We ran r²SCAN+rVV10 on the Al(111)/w-AlN(0001)/Al(111) capacitor in short circuit (8 cation planes thick, fcc Al strained to fit the film, abrupt single-domain model, polarized from bottom to top, with one N vacancy in the layer of cation plane 4 from the bottom, one per 58 Å², neutral cell, planes counted from the interface that the polarization points away from) (remark: not checked against measurements; an electrode reconstructed) and found that its defect-induced band shift in cation layer 7 with respect to the Fermi level is -0.38 eV and its defect-induced band shift in cation layer 8 with respect to the Fermi level is -0.09 eV.